Computed values

Compound, Space group, Theory, Average volume per atom [A^3/atom]
GdYO2Te, I4mm, r2SCAN, 19.5